Calculated properties

monoclinic hafnium dioxide (P21/c), Mg substituting for Hf, in its lowest form at each charge | r2SCAN (remark: not checked against measurements) | lowest principal elastic dipole moment at charge 0 (positive sign: defect expands the lattice): -5.4 eV | second-largest principal component of the elastic dipole tensor for charge state 0 (positive if the defect expands the lattice): -0.9 eV | P_1 in the 0 charge state (elastic dipole principal values ordered P_1 ≥ P_2 ≥ P_3, positive for dilatation of the crystal): 5.8 eV
rutile stannic oxide (P42/mnm), F substituting for O next to a Sn-site vacancy, in its lowest form at each charge | r2SCAN (remark: the supercell may bias an open shell's anisotropy; not checked against measurements) | P_min (q = -2, E_F at VBM), lowest principal value of the elastic dipole tensor P_ij (P > 0 for expansion): 2.6 eV | middle eigenvalue of the elastic dipole tensor, charge state -2, E_F at the valence band maximum (positive for lattice expansion): 6.6 eV | P_max(q = -2, E_F = E_VBM), largest eigenvalue of the elastic dipole tensor (positive = expansion): 14.3 eV
cubic CaF2 (calcium fluoride) (Fm-3m), F self-interstitial next to an interstitial H atom, in its lowest form at each charge | HSE06 (remark: the supercell may bias an open shell's anisotropy; not checked against measurements) | P_min (q = +1, E_F at VBM), lowest principal value of the elastic dipole tensor P_ij (P > 0 for expansion): 5.6 eV | middle eigenvalue of the elastic dipole tensor, charge state +1, E_F at the valence band maximum (positive for lattice expansion): 8.3 eV | P_max(q = +1, E_F = E_VBM), largest eigenvalue of the elastic dipole tensor (positive = expansion): 11.0 eV
4H-silicon carbide, B substituting for Si next to P substituting for Si, in its lowest form at each charge | DD-r2SCAN (remark: not checked against measurements) | lowest principal elastic dipole moment at charge 0 (positive sign: defect expands the lattice): -13.5 eV | second-largest principal component of the elastic dipole tensor for charge state 0 (positive if the defect expands the lattice): -13.1 eV | P_1 in the 0 charge state (elastic dipole principal values ordered P_1 ≥ P_2 ≥ P_3, positive for dilatation of the crystal): -12.3 eV